NaLa4Pd15 [R-3m] by r²SCAN (remark: the magnetic order is undecided) => site magnetic moment (max.) 0.30 μ_B, net magnetization 0.02 T, absolute value of the spin polarization at E$_F$ 18 %, energy of the lowest non-ferromagnetic order relative to the ferromagnetic state 0.0 meV per magnetic atom
Na$_4$RuH$_6$ [P4/mnc, #128] by r²SCAN => ΔE$_f$ -0.3 eV per atom
Sc2TiFe5Co [P-3m1] by r²SCAN => ΔE$_f$ -0.2 eV per atom
Mg$_{16}$SnTe$_{18}$ [P3, #143] by r2SCAN+rVV10 => total magnetic moment per atom 0.0 μ_B/atom
LaRhSi [P4/nmm, #129] by r²SCAN => average volume per atom 22 Å3/atom
CaYGa$_4$ (10$\bar{1}$2) [P6/mmm, #191] by r²SCAN => surface energy γ 1.0 J/m2
CaU$_2$O$_2$Cl$_{10}$ (001) [P$\bar{1}$, #2] by HSE06, with the vacuum from r2SCAN+rVV10 => E$_{vac}$ − E$_{CBM}$ (HSE06, most stable face) 5.71 eV
Ni3Zn2Si [P4/mmm] by r²SCAN => ΔE$_f$ -0.3 eV per atom
CuVO4 [Imma] by PBEsol with ACBN0's U's => site-averaged ACBN0 Hubbard correction U for the p manifold of the anion with the highest electronegativity 5.4 eV
Na$_2$LiBa$_4$AgTe$_4$F$_4$ [P222, #16] by r²SCAN => total magnetic moment per atom 0.0 μ_B/atom
AcWN$_3$ (211) [P4mm, #99] by r²SCAN => surface energy γ 1.5 J/m2
NbCu$_4$In$_5$ (001) [P4/mmm, #123], slab: large by r²SCAN => r2SCAN-calculated hydrogen adsorption energy ΔE_H 0.17 eV